DFT results

Calculations on the Zn + I system (two neutral atoms in free space) (state: lowest found, energy reference: free atoms) with scalar-relativistic LDA (remark: not checked against measurements) yield an energy relative to the separated atoms at R = 0.7 Å of 746.1 eV, an energy relative to the separated atoms at R = 0.8 Å of 452.0 eV, an energy relative to the separated atoms at R = 0.9 Å of 273.8 eV, an energy relative to the separated atoms at R = 1 Å of 167.6 eV, an energy relative to the separated atoms at R = 1.1 Å of 104.7 eV and an energy relative to the separated atoms at R = 1.2 Å of 66.61 eV.

With HISS, we obtain for Al_Ga with an additional F near the a-SiO$_2$/a-InGaZnO$_4$ interface, model 2 (a-InGaZnO$_4$ side of interface 1, d = 6.4 Å) (remark: one site in one model; includes a wider rearrangement of the stack; its depth differs with its charge; not checked against measurements) a DFT reaction energy of passivation against F$_2$ molecules, E$_F$ at mid-gap in amorphous InGaZnO$_4$ (negative values exothermic) of -1.76 eV and an energy change on passivation from HF, evolving 1/2 H$_2$, with the Fermi level at midgap of amorphous InGaZnO$_4$ (exothermic < 0) of 1.28 eV.

With HSE06 + one-dimensional multiphonon theory, we obtain for interstitial Rh in 4H-SiC in P63mc (net spin 2 μB at charge +1 and 1 μB at charge 0, in a metastable form at charge +1) (remark: the carrier changes its orbital on the way; from an extrapolated curve; such values missed their lab check badly, and real capture can be far faster) a σ$_p$(T = 300 K) for direct multiphonon capture of a hole at a defect of charge 0 of 4.9e-18 cm², a σ$_p$(T = 150 K) for direct multiphonon capture of a hole at a defect of charge 0 of 4.6e-18 cm², a σ$_p$(T = 450 K) for direct multiphonon capture of a hole at a defect of charge 0 of 6e-18 cm², a hole capture coefficient C$_p$ at 300 K by direct multiphonon capture, initial charge state 0 of 4.5e-11 cm³/s and an apparent activation energy E$_σ$ for hole capture at charge 0, from the cross-section near 300 K of 0.01 eV.

With HSE06 on r²SCAN geometries, we obtain for an O atom (bonded to 3 Ga; 2.54 Å from the defect) at interstitial H (charge +1; as a hydroxyl; nearest metals Ga at 2.3 Å, Ga at 2.4 Å, Ga at 2.5 Å, Ga at 2.5 Å and Ga at 3.1 Å) in amorphous Ga-Zn oxide (Ga:Zn = 5:1) (remark: such values missed their lab check; a learned potential made the glass) a ¹⁷O QCC (C_Q) of 5.83 MHz.

Calculations on layered hexagonal (held flat) AlN with Sc on 12.5% of the cation sites (stress-free, one quasi-random Al42Sc6N48 cell) with r²SCAN+rVV10 yield a cell length a of 3.344 Å and a cell length c of 4.184 Å.

With r²SCAN+rVV10, we obtain for one H2 molecule in amorphous TiO2 (at one cell's lowest site, centred 2.45 Å from the nearest atom of the undisturbed glass, closest contact H to O 2.14 Å, at rest) (remark: a learned potential made the glass) a maximum guest harmonic frequency in the frozen-host approximation of 4340 cm-1, a 2nd highest harmonic frequency of the guest (host atoms fixed) of 560 cm-1, a harmonic vibrational frequency of the guest's 3rd highest mode with the glass atoms frozen of 510 cm-1, a rigid-host harmonic frequency ω of guest mode 4 (in descending order of frequency) of 450 cm-1, a rigid-host harmonic frequency ω of guest mode 5 (in descending order of frequency) of 390 cm-1 and a rigid-host harmonic frequency ω of guest mode 6 (in descending order of frequency) of 300 cm-1.

With r²SCAN+rVV10, we obtain for Sc-substituted Pbca ZrO$_2$ (antipolar orthorhombic), Sc/(all cations) = 6.25%, compensating O vacancy site fraction = 1.56% (Zr$_{30}$Sc$_2$O$_{63}$ SQS supercell, one configuration, matched to the polar phase's (111) plane at -2% biaxial strain, own lowest-energy orientation) a mean Bader charge on Sc atoms of 2.11 e, a mean Bader charge on Zr atoms of 2.68 e and a mean Bader charge on O atoms of -1.34 e.

Calculations on perovskite SrTiO3 with 1 Ba for Sr in 4 formula units ((001) film at 0% biaxial strain, space group Pm, pseudocubic axes a ≤ b) with PBEsol on r²SCAN+rVV10 geometries (remark: this method missed its lab check; for one orientation of the dopants) yield an ε$_∞$ along a of 6.19, a clamped-ion permittivity along the b axis of 6.19 and a cc component of the high-frequency dielectric tensor ε$_∞$ of 6.24.

With r²SCAN+rVV10, we obtain for a freestanding nanosheet of polar Pmn2_1-phase HfO$_2$ with (011) faces and 5 cation layers (indexed on a 3.4 × 5.1 × 3.8 Å cell, 1×2 cell, with 1 × (O²⁻ added on the positive face and O²⁻ taken off on the negative face) per 87 Å² cell) (remark: not checked against measurements; it may have no barrier to the lower form; only metastable) a cation-plane spacing d(1–2), numbered inwards from the face at the positive end of the polarisation of 3.023 Å, a cation-plane spacing d(2–3), numbered inwards from the face at the positive end of the polarisation of 3.031 Å, a cation-plane spacing d(3–4), numbered inwards from the face at the positive end of the polarisation of 3.056 Å and a cation-plane spacing d(4–5), numbered inwards from the face at the positive end of the polarisation of 3.022 Å.

With CCSD(T)//ωB97X-D3(BJ), we obtain for the gas-phase ion-pair formation e⁻ + AlMeCl → AlMe⁺ + Cl⁻ + e⁻ (remark: not checked against measurements) a 0 K thermochemical threshold energy of 7.88 eV.

Calculations on (Zn, Si)-codoped w-AlN with Zn on 16.7% and Si on 16.7% of cation sites ((0001)-oriented film at -3% biaxial strain, single Al$_{32}$Zn$_8$Si$_8$N$_{48}$ special quasirandom structure, monodomain) with LDA (remark: not checked against measurements) yield a stiffness tensor element c$_{11}$ of 432 GPa, a stiffness tensor element c$_{12}$ of 185 GPa, a stiffness tensor element c$_{13}$ of 122 GPa, a stiffness tensor element c$_{33}$ of 465 GPa and a stiffness tensor element c$_{44}$ of 94 GPa.

With harmonic transition-state theory on optB88-vdW//rev-vdW-DF2, we obtain for Cl–H bond scission in adsorbed HCl on Mo(110) with a Cl precoverage of 5.3 × 10^14 cm⁻² (surface cell area 1.12 nm²) (remark: the same calculation in rev-vdW-DF2 missed its lab check on clean surfaces' barriers; an adsorbed state may be short-lived; the saddle is mainly another motion than the bond's breaking) a decadic logarithm of the forward rate coefficient in s⁻¹ at 200 °C of 11.5, a decadic logarithm of the forward rate coefficient in s⁻¹ at 300 °C of 11.9 and a decadic logarithm of the forward rate coefficient in s⁻¹ at 400 °C of 12.2.

Calculations on Ga(NMe2)3 adsorbed on bare Cu(111) (intact molecule, surface coverage 0.67 nm^-2) with r²SCAN+rVV10 yield a shortest Ga(adsorbate)-Cu(surface) bond length of 2.48 Å, a shortest N(adsorbate)-Cu(surface) bond length of 2.07 Å, a largest change in Ga-N bond length on adsorption of 0.161 Å and a largest change in C-N bond length on adsorption of 0.025 Å.

Calculations on (Ca, Hf)-codoped w-AlN with Ca on 8.33% and Hf on 8.33% of cation sites (stress-free, one Al$_{40}$Ca$_4$Hf$_4$N$_{48}$ SQS, most favourable unconstrained ferroelectric reversal path identified in a cell of 48 f.u.) with HSE06 on r²SCAN+rVV10 geometries (remark: not checked against measurements) yield an energy barrier for polarization reversal of 68.9 meV per formula unit.

With r2SCAN, we obtain for Zn on In's site in InGaZnO4 in P2/m (with its cations ordered, on the In site with 6 O neighbours at a mean 2.19 Å, net spin 1 μB at charge 0 and 0 μB at charge -1, in a metastable form at charge -1) a ΔQ in the one-dimensional configuration coordinate diagram (0/-1) of 0.92 amu^½ Å and a largest single-atom relaxation between charge states 0 and -1 of 0.06 Å.

Calculations on gaseous Si(nPr)⁺ (singlet, cation of: propylsilicon) with ωB97X-D3(BJ) yield a zero-point energy of 2.508 eV.

With B2GP-PLYP-D3(BJ)//ωB97X-D3(BJ), we obtain for cleavage of the RhH–Cl bond in gas-phase RhHCl (remark: not checked against measurements) an energy required to break the bond at T = 0 K of 3.16 eV.

With rev-vdW-DF2//r²SCAN+rVV10, we obtain for the reaction AlMe3 → AlMe2* + Me* (AlMe3 = trimethylaluminium) at a full inhibitor layer of aniline (bound by aniline → C6H6N* + ½ H2; 2.0 per nm²) on bare W(110) (1.48 nm² cell) (remark: not checked against measurements) an adsorbed-product state energy with respect to the isolated reactants of -1.47 eV.

With rev-vdW-DF2, we obtain for a single Ir adatom on clean Ge(100)-p(2×2) with buckled dimers (remark: the same calculation in r2SCAN+rVV10 missed its lab check on metal adatoms; the adatom is metastable, as it's lower once it enters or rearranges the surface) an adatom binding energy relative to the free atom (negative = bound) of -6.073 eV.

Calculations on a metal with a share of the trapped electrons at interstitial H (charge -1; with two electrons trapped on metals) in amorphous 1:3:2 indium-gallium-zinc oxide with LAK on r²SCAN geometries (remark: such values missed their lab check; a learned potential made the glass; some sites include a lasting rearrangement of the glass; most sites are probably less stable than at charge +1) yield a largest absolute ⁷¹Ga NQCC (C_Q) across 15 sites where that atom is Ga of 32.3 MHz and a 1σ spread of the ⁷¹Ga NQCC (C_Q, absolute value) across 15 Ga-occupied sites of 6.3 MHz.

Calculations on the second transition state in the aqueous oxidation of the Si-Si bond of SiH2(OH)-Si(SiH3)3 (a cluster model of silicon) by peracetic acid (3 further explicit waters, etchant at 1 mol/L, multistep oxidation; at this point: Si-O forms, Si-Si breaks and O-O breaks) with B3LYP-D4/C-PCM yield a r(Si–Si_leaving) of 2.433 Å and an absolute value of the imaginary frequency of 367 cm-1.

With ωB97X-D3(BJ), we obtain for gaseous AsOF3⁺ (doublet, cation of: trifluorooxoarsenic) a Hirshfeld partial charge on arsenic of 0.99 e, a Hirshfeld partial charge on oxygen of 0.06 e, a Hirshfeld atomic charge of each F of -0.02 e, a Hirshfeld ρ$_s$(As) of 0.06, a Hirshfeld ρ$_s$(O) of 0.93 and a per-atom F Hirshfeld spin population of 0.02.

With PBEsol on rescaled r²SCAN geometries, we obtain for the bound vacancy–bromine pair in Rh in #225 (Br coordinated by 12 Rh, vacancy formation energy included, Br from HBr releasing H$_2$) (remark: not checked against measurements) a solution energy without ZPE correction of 3.33 eV and an impurity solution energy after r2SCAN zero-point correction of 3.31 eV.

With r²SCAN+rVV10//rev-vdW-DF2, we obtain for adsorbed CH$_3$C(O)O on Ir(211) (remark: the same calculation in rev-vdW-DF2 missed its lab check) a ΔE$_f$ (vs. CH$_4$(g), H$_2$O(g), H$_2$(g)) of 0.77 eV.

With r2SCAN, we obtain for an In atom (bonded to 4 O; to 5 O without the defect; 3.55 Å from the defect) at interstitial H (charge -1; as a hydroxyl; nearest metals Zn at 2.4 Å, Zn at 2.5 Å, In at 2.7 Å, In at 2.7 Å and In at 3.5 Å) in indium zinc oxide (amorphous, 5 In per 1 Zn) (remark: such values missed their lab check, which had only other elements; a learned potential made the glass; it may ionize in a larger cell; metals trap two of the electrons, and in HSE06 such forms are almost never as stable as charge +1; includes a lasting rearrangement of the glass) a QCC C_Q for In-115 of -311 MHz and a η (EFG) of 0.34.

Calculations on the gas-phase oxidative addition MoCp2 + H2 → MoH2Cp2 with ωB97M-V on a saddle from the learned potential OrbMol-v2 (remark: not checked against measurements; DFT didn't confirm this saddle) yield an electronic energy of the singlet transition state relative to the separated reactants of 34.2 kJ mol⁻¹.

With HSE06, we obtain for $\mathrm{P_{Ga}}$ in cubic GaAs (remark: unreliable, as a larger cell changes the relaxation energy greatly) a mean phonon energy of the q → q − 1 electron-capture transition with q = +2 of 23 meV.

Calculations on the reaction C2H2* → 2 CH* on Si-terminated C54-TiSi2(111) with harmonic transition-state theory on rev-vdW-DF2 (remark: this method missed its lab check on barriers) yield a decadic logarithm of the forward rate coefficient in s⁻¹ at 200 °C of 1.1, a decadic logarithm of the forward rate coefficient in s⁻¹ at 300 °C of 3.2, a decadic logarithm of the forward rate coefficient in s⁻¹ at 400 °C of 4.7, a log10 of the reverse rate coefficient in s⁻¹ per surface site at 300 °C, for unit coverages of the reacting species of 3.7 and a log10 of the reactive sticking coefficient at 300 °C of 0.0.

With optB88-vdW//r²SCAN+rVV10, we obtain for the reaction [C3H4F3S]* + MoCl5 → Cl* + [C3H4F3S]MoCl4 at a full inhibitor layer of CF3C2H4SH (bound by CF3C2H4SH + NH2* → C3H4SF3* + NH3; 3.4 per nm²) on amorphous Si$_3$N$_4$ surface with 4.3 NH$_2$ nm⁻² and 4.3 NH nm⁻² (1.16 nm² supercell) (remark: not checked against measurements; its edge-sharing tetrahedra may be unusually reactive; one patch of a glass that a learned potential made; the separated products may be too high; the slab has a lower form) an overall reaction energy, separated reactants to separated products of -0.22 eV.

With PBE0-D3(BJ), we obtain for the gas-phase reaction Ta(NtBu)(NEt2)3 + SiH4 → Ta(NtBu)H(NEt2)2 + SiH3(NEt2) (remark: not checked against measurements) a heat of reaction at 298 K (ΔH, negative if exothermic) of 53.4 kJ mol⁻¹ and a ΔS(298 K, 1 bar) for the reaction of 50 J/(mol K).

With binary-encounter-Bethe (BEB) theory on Hartree-Fock orbitals with an ωB97M-V threshold, we obtain for gaseous WF6(NHMe2) (name: (dimethylamine)hexafluorotungsten) (remark: not checked against measurements; Hartree-Fock's electronic state may differ from DFT's) a total cross section for ionization by electron impact at 12 eV of 0.0127 Å², a total cross section for ionization by electron impact at 15 eV of 0.231 Å², a total cross section for ionization by electron impact at 20 eV of 1.77 Å², a total cross section for ionization by electron impact at 30 eV of 6.73 Å², a total cross section for ionization by electron impact at 50 eV of 12.3 Å² and a total cross section for ionization by electron impact at 70 eV of 14.5 Å².

With r2SCAN, we obtain for an extra Mo atom in amorphous Si4O5N2 (charge +1, mean over cells' lowest sites) (remark: a learned potential made the glass) a Bader charge on the Mo atom of 1.19 e and a total spin moment of the cell of 3 Bohr magnetons.